Calculated properties

Within optB88-vdW//rev-vdW-DF2, Si₂H₆* dissociation into SiH₃SiH₂* and H* on the Si-terminated (112) surface of tetragonal MoSi₂ with 19.4 preadsorbed Mo atoms per nm² (slab area 1.24 × 10⁻¹⁴ cm² per cell) (remark: the same calculation in rev-vdW-DF2 missed its lab check on clean surfaces' barriers; the surface itself rearranges; the layer rearranges into a lower form than its reference; only an estimate, as no saddle converged; it binds differently on the clean surface) is found to have a coverage-induced shift of the transition-state energy from its clean-surface value, both relative to the gas phase of -3.18 eV.
Within RPBE//rev-vdW-DF2, the elementary step SiClCH₃* → SiCH₃* + Cl* over the silicon-terminated (021) facet of C49-phase TiSi₂ (axis convention a < c < b) is found to have an E_a from the adsorbed reactant of 0.29 eV.
Within PBEsol (partly with r²SCAN force constants) + T-matrix and Boltzmann transport, the point defect C_O in magnesium oxide (MgO) (q = +4, C relaxed off-site to a vacancy–interstitial-like geometry, no electron–phonon scattering, defect density 1e20 cm⁻³) (remark: the same calculation in r2SCAN missed its lab check on dopants that give free carriers; the defect's scattering is probably a little low) is found to have an avg. phonon-defect relaxation rate 1/τ_def (f = 2 THz) of 15 ns⁻¹, an avg. phonon-defect relaxation rate 1/τ_def (f = 3 THz) of 64 ns⁻¹, an avg. phonon-defect relaxation rate 1/τ_def (f = 4 THz) of 240 ns⁻¹, an avg. phonon-defect relaxation rate 1/τ_def (f = 6 THz) of 260 ns⁻¹, an avg. phonon-defect relaxation rate 1/τ_def (f = 8 THz) of 310 ns⁻¹ and an avg. phonon-defect relaxation rate 1/τ_def (f = 12 THz) of 350 ns⁻¹.
Within LAK + Boltzmann transport with a constant relaxation time, RuScSi (Pnma, No. 62) (DFT-r2SCAN optimised structure, b_0 < a_0 < c_0) (remark: the same calculation in r2SCAN missed its lab check on Hall coefficients for a constant mean free path; so anisotropic that a polycrystal's value can lie far from the mean) is found to have a 295 K ordinary Hall coeff. (low field, B along a, − for electrons, + for holes) of 1.05 ×10⁻¹⁰ m³/C, a low-field ordinary Hall constant at 295 K for a field applied along the b direction (positive if hole-like) of 1.97 ×10⁻¹⁰ m³/C, an initial slope dρ_H/dB of the ordinary Hall resistivity at 295 K for B ∥ c (negative if electron-like) of 3.57 ×10⁻¹⁰ m³/C and an ordinary Hall coefficient R_0 in the weak-field limit at 295 K, averaged over directions (negative for electron-like carriers) of 2.20 ×10⁻¹⁰ m³/C.